Simulation summary

| crystal | space group | case | theory | remark | result |
|---|---|---|---|---|---|
| ZnHgS2 | P-4m2 | - | SevenNet-0 (machine-learned potential) | - | G_VRH 19.53 GPa; Hill-averaged Young's modulus 52.47 GPa; elastic tensor component C11 85.22 GPa; elastic tensor component C12 30.14 GPa; elastic tensor component C13 48.71 GPa; elastic tensor component C33 78.25 GPa |
| TiSi2O6 | C2 | ε_biax = +1.5% in the (001) plane | DFT (PBE) | - | elastic strain energy 1.460 meV atom⁻¹; mean in-plane stress σ_∥ (positive = tensile) 1.030 GPa |
| Fe2CoPd | P4/mmm | +0.8% uniaxial strain along [100] | EAM (force field) | - | elastic strain energy 0.028 meV atom⁻¹; uniaxial stress σ (positive in tension) -0.085 GPa |
| Sr2PtSO6 | C2/m | - | DFT (PBEsol) | - | ρ 5.921 g cm⁻³; average nearest-neighbour interatomic distance 1.888 Å; length of lattice vector a 10.10 Å; b-axis length 5.242 Å; c 5.597 Å; lattice angle β of the conventional cell 109.4 degrees |
| Pt2Cu3Al5 | P4/mmm | ε_biax = +1.5% in the (001) plane | EAM (force field) | doubtful: it relaxed to a cell whose proportions differ from the given one's by over 8% | elastic strain energy 2.401 meV atom⁻¹; mean in-plane stress σ_∥ (positive = tensile) 1.747 GPa |
| Cd3Hg3SSe5 | P3m1 | - | PET-OMAD-S (machine-learned potential) | - | elastic tensor component C44 11.99 GPa; ν_VRH 0.378; speed of sound (longitudinal, polycrystalline) 3.216 km s⁻¹; speed of sound (shear waves, polycrystal) 1.426 km s⁻¹; Debye temperature derived from elastic moduli 158.0 K |
| NbWO4 | Cmmm | +1.2% biaxial strain in the (001) plane | PET-MAD-S 1.6 (machine-learned potential) | - | elastic strain energy 5.703 meV atom⁻¹; mean in-plane stress σ_∥ (positive = tensile) 6.720 GPa |
| Zn2SSe | P3m1 | +1.6% biaxial strain in the (0001) plane | DFT (r2SCAN) | - | theoretical band gap E_g 2.1 eV |